Calculations on the KGeNO(100) surface (Pca21) (d_slab = 14.4 Å) with HSE06 yield a conduction band minimum below the vacuum level of 1.75 eV.
Calculations on the SrSbO2Cl(010) surface (P21/m) (d_slab = 8.3 Å) with HSEsol (remark: doubtful: it includes the strain energy of another functional's geometry) yield an E_surf of 0.44 J/m².
With r2SCAN, we obtain for the titanium molybdenum carbide Ti4MoC4 (I4/m) a density of electronic states g(E) within roughly 0.2 eV on either side of the Fermi level of 0.437 states/eV per atom.
Calculations on the (100) surface of Y2Ag2Sn (P4/mbm) (3.8 Å film) with r2SCAN yield a mean nearest-neighbour (NN) spacing of 3.019 Å, an extent of the slab's atomic coordinates along the surface normal of 2.781 Å and a minimum distance between any two atoms of 3.010 Å.
With r2SCAN, we obtain for a (11-20)-oriented surface of strontium indium aluminum germanide SrInAlGe2 (P3m1) (d_slab = 8.7 Å) an ionization potential of 3.69 eV.
With TASK, we obtain for the rubidium potassium lithium selenide RbKLi2Se2 (P4mm) a calculated maximum bandgap in the neighbourhood of the Fermi energy of 5.276 eV and a calculated E_gap (HOMO-LUMO) of 5.276 eV.
With PBEsol, we obtain for Co substituting for Si in orthorhombic MgSiN2 (Pna21) (1 in 8) a total magnetization of the cell of 3 Bohr magnetons and a largest local magnetic moment (spin contribution) of 1.829 Bohr magnetons.
With optB88-vdW, we obtain for Ge substituting for Al (next to 12 Al) in AuAl7 (Fm-3m) (1 in 56) (remark: doubtful: it includes the strain energy of another functional's geometry) a substitutional energy of 0.46 eV.
Calculations on palladium substituting for nickel (Pd_Ni) (next to 6 Ni and 6 Pt) in NiPt intermetallic (Pmc21) (1 out of 12) with GAM yield a density of electronic states g(E) within roughly 0.4 eV on either side of the Fermi level of 1.406 states/eV per atom, a spin polarisation near the Fermi level of -60.81 %, a total magnetization of the cell of 14 Bohr magnetons and a largest local magnetic moment (spin contribution) of 0.894 Bohr magnetons.
With PBEsol, we obtain for a neutral vacancy on the zirconium sublattice (V_Zr) in copper zirconium antimonide CuZr2Sb3 (P-4m2) (24-atom supercell, elemental reference states) an energy of formation of 3.08 eV.
With r2SCAN, we obtain for K2TeI4 (I4/mmm) a second-order elastic constant C33 of 15.79 GPa, a second-order elastic constant C44 of 2.85 GPa, a VRH Poisson's ratio of 0.290, a longitudinal sound velocity v_l (polycrystalline) of 2.057 km s⁻¹, a polycrystalline transverse sound velocity of 1.119 km s⁻¹ and a Debye temperature Θ_D from the average sound velocity of 104.4 K.
With HSE12s, we obtain for Ta3Nb3Co4Cu2 (I4/mmm) a density of electronic states g(E) within roughly 0.4 eV on either side of the Fermi level of 0.776 states/eV per atom.